First-principles data

compound & symmetry & system & method & remark & isotropic hyperfine coupling constant of ¹⁸¹Ta [MHz] \\
\hline
ordered Hf$_{0.5}$Zr$_{0.5}$O$_{2}$ & Pc & complex of Al on the Zr site and Ta on the Hf site (AlZr–TaHf), polar orthorhombic phase, Hf and Zr in alternate (001) planes, charge +1, spin 1/2, about C1 symmetry, nucleus: Ta with 7 O at 1.93 to 2.22 Å, part of the defect, 3.25 Å from the atom with the most spin & PBEsol on HSE06 geometries & transition-metal guests' couplings missed their lab check; a lower, rearranged state exists; the PAW potential made test molecules' isotropic parts too large; the isotropic part lacks core polarization & -5.78 \\
monoclinic zirconium(IV) oxide & - & complex of Ta on the Zr site and a vacant O site (TaZr–VO), charge 0, spin 1/2, on the O site with 4 Zr at a mean 2.21 Å, about C1 symmetry, nucleus: Ta with 6 O at 2.03 to 2.22 Å, part of the defect and with the most spin & HSE06 & transition-metal guests' couplings missed their lab check; much of the isotropic part may be the PAW potential's error; the PAW potential made test molecules' isotropic parts too large; the orbital term is left out, and may be large; the isotropic part lacks core polarization; in a test radical the isotropic part was over 25% off the all-electron value & -246 \\